[r2SCAN+rVV10] BiBeCs4Sb (space group R3m, no. 160): theoretical bandgap energy = 1.18 eV
[Boltzmann equation in PET-MAD, on a structure that the potential relaxed and DFT didn't] SnSi5 (space group P-3m1, no. 164), temperature: 300: mean LTC at 300 K (phonon Boltzmann equation, machine-learned force field) = 32.65 W/mK, MLIP-BTE lattice thermal conductivity κ_L in the best-conducting direction at 300 K = 42.72 W/mK, lattice thermal conductivity along the least conductive direction at 300 K (BTE, machine-learned potential) = 12.50 W/mK, ratio of κ_L along the most conductive direction to that along the least conductive at 300 K (Boltzmann transport, ML interatomic potential) = 3.42, isotropic average of κ_l at 300 K in the absence of isotopic disorder (MLFF-based Boltzmann transport calculation) = 35.57 W/mK, average phonon broadening relative to mode frequency at 300 K from the BTE with a machine-learning force field = 0.34 %